natisite-type lithium titanium silicate, +1.5% equibiaxial strain in (001) by HSEsol => computed E_g (direct) 5.425 eV
orthorhombic AlB2N3 [Imm2, orthorhombic] by WC => computed E_g (direct) 3.148 eV